Simulation summary

compound	space group	case	method	mean density of states in a window of roughly ±0.4 eV centred on EF [states/eV per atom]
Li3Ti4O8	C2/m	Hf substituting for Ti (site 1 of 3), 25% Hf	DFT (PBEsol)	0.258